Computed values

Crystal & Symmetry & Case & Theory & Remark & Result \\
\hline
gaseous BClI2 & - & name: chlorodiiodoborane & ωB97M-V//ωB97X-D3(BJ) & - & B 2p character of the added electron's orbital in the geometry-optimised anion 39 %; I 5p character of the added electron's orbital in the geometry-optimised anion 23 %; B 2s character of the added electron's orbital in the geometry-optimised anion 16 %; Cl 3p character of the added electron's orbital in the geometry-optimised anion 9 %; proportion of the added electron's orbital lying outside the occupied shells of the free atoms at the optimized anion geometry 13 %; rms radius of the added electron's orbital at the anion equilibrium geometry 2.1 Å \\
a single Ir adatom on Mo(110) under 1.5% of biaxial tension & - & - & transition-state theory on r2SCAN+rVV10 & not checked against measurements & rate constant k_hop(25 °C) per path, easiest direction 0.085 s⁻¹; rate constant k_hop(100 °C) per path, easiest direction 37 s⁻¹; rate constant k_hop(250 °C) per path, easiest direction 37000 s⁻¹; rate constant k_hop(400 °C) per path, easiest direction 1.7e+06 s⁻¹ \\
hexagonal vanadium disilicide & P6222 & cobalt at the silicon position (Co_{Si}) & RPBE & not checked against measurements; it's magnetic in only some functionals & ΔEf relative to the most stable Co site (V-rich limit set by E_f = 0 for a native defect) 0.00 eV; ΔEf relative to the most stable Co site (Si-rich limit set by E_f = 0 for a native defect) 3.78 eV; formation energy relative to the most stable Co site, at the midpoint of the chemical potential range 1.35 eV \\
monoclinic Al4Mo & Cm & crystal structure from r2SCAN, cell edges c, a, b in order of increasing length & r2SCAN with spin–orbit coupling + Boltzmann transport with a constant mean free path & not checked against measurements & transverse Lorentz-force magnetoresistance Δρ/ρ (mean over three axes, B × MFP = 100 T nm) 1.2 %; transverse Lorentz-force magnetoresistance Δρ/ρ (mean over three axes, B × MFP = 1000 T nm) 40 %; longitudinal orbital MR ratio [ρ(B) − ρ(0)]/ρ(0) at Bℓ = 100 T nm, three-axis mean 0.42 %; longitudinal orbital MR ratio [ρ(B) − ρ(0)]/ρ(0) at Bℓ = 1000 T nm, three-axis mean 13 % \\
cubic ruthenium monosilicide & Pm-3m & isolated [110] nanowire with a diameter of 0.55 nm, made, 8 atoms/cell, cell formula Ru4Si4, 300 K, I ∥ wire axis & RPBE on rescaled r2SCAN geometries & not checked against measurements & ballistic conductance at -0.2 eV relative to the Fermi level 3.85 G₀; ballistic conductance at -0.1 eV relative to the Fermi level 3.15 G₀; ballistic conductance at +0.1 eV relative to the Fermi level 2.22 G₀; ballistic conductance at +0.2 eV relative to the Fermi level 3.74 G₀ \\
InGaZnO4 in a low-density amorphous state at 4.75 g/cm³ & - & In atom (bonded to 4 O; 2.72 Å from the defect) at interstitial H (charge -1; as a hydroxyl; nearest metals In at 2.6 Å, Zn at 2.7 Å, In at 2.7 Å, Ga at 3.0 Å and Ga at 3.1 Å) & HSE06 on r2SCAN geometries & such values missed their lab check, which had only other elements; a learned potential made the glass; metals trap two of the electrons, and in HSE06 such forms are almost never as stable as charge +1; the sign means little, as η is near 1 & QCC C_Q for In-115 -117 MHz \\
an isolated pair of neutral F and Lu atoms & - & lowest electronic state found, classical scattering by the repulsive part of the potential, by centre-of-mass energy & scalar-relativistic PBE0 & not checked against measurements & σm at 100 eV 2.88 Å²; σm at 300 eV 1.78 Å²; σm at 1000 eV 0.948 Å²; σm at 3000 eV 0.468 Å² \\
HCl* → Cl* + H* on CO-precovered Rh(111) (7.9 CO/nm²) & - & in-plane cell area 1.01 nm² & harmonic transition-state theory on r2SCAN+rVV10//rev-vdW-DF2 & the same calculation in rev-vdW-DF2 missed its lab check on clean surfaces' barriers; the slab's lower magnetic state isn't used & 200 °C forward rate constant, log10(k/s⁻¹) 12.0; 300 °C forward rate constant, log10(k/s⁻¹) 12.2; 400 °C forward rate constant, log10(k/s⁻¹) 12.3; log10 of the site-normalized backward rate constant in s⁻¹ at unit coverages, 300 °C 3.9 \\
amorphous In-Zn-O with In:Zn = 1:3 & - & In atom (bonded to 5 O and 1 H; to 5 O without the defect; 1.89 Å from the defect) at an O vacancy holding one H (charge -1; as H on metal; the missing O was bonded to 2 In and 2 Zn; nearest metals Zn at 1.8 Å, In at 2.0 Å, In at 2.3 Å, Zn at 2.4 Å and Zn at 3.3 Å) & r2SCAN & such values missed their lab check, which had only other elements; a learned potential made the glass; it may ionize in a larger cell; metals trap two of the electrons, and in HSE06 such forms are almost never as stable as charge +1 & QCC C_Q for In-115 153 MHz; EFG tensor asymmetry 0.68 \\
loss of one H atom from adsorbed Ti(NH2)F4 to the N/Ti-terminated TiN(100) surface, leaving Ti(NH)F4* and H* & - & - & optB88-vdW//rev-vdW-DF2 & this method puts whole depositions too far uphill & reaction energy E_rxn, non-interacting separate adsorbates 0.75 eV \\
dehydrated a-SiO2 surface carrying free OH groups (1.4 per nm²) alongside strained, exposed Si atoms & - & O atom (bonded to H and S; donating an H bond to O) of intact adsorbed MeSO3H, surface coverage 0.69 nm⁻² & r2SCAN ΔSCF on r2SCAN+rVV10 geometries & its lab check passed, but had no case like this; one small patch, and a learned potential made the glass; the surface is metastable, as it has a lower form; at best metastable, as a reacted form is lower & binding energy Eb of the oxygen 1s level with respect to the vacuum level of the surface without adsorbates (calibrated to one measured line) 540.39 eV; O 1s chemical shift referenced to the substrate's own O 1s line 2.22 eV; O 1s BE shift from the substrate line (initial-state part only) 2.10 eV; final-state (screening) contribution to the O 1s binding energy shift from the substrate line 0.12 eV \\
CH3C(CH)CH3* → CH3C(C)CH3* + H* on the Si-terminated TaSi2(10-12) surface & - & - & harmonic transition-state theory on r2SCAN+rVV10//rev-vdW-DF2 & the same calculation in rev-vdW-DF2 missed its lab check on barriers & 200 °C forward rate constant, log10(k/s⁻¹) 3.1; 300 °C forward rate constant, log10(k/s⁻¹) 4.8; 400 °C forward rate constant, log10(k/s⁻¹) 6.0; log10 of the site-normalized backward rate constant in s⁻¹ at unit coverages, 300 °C 4.4 \\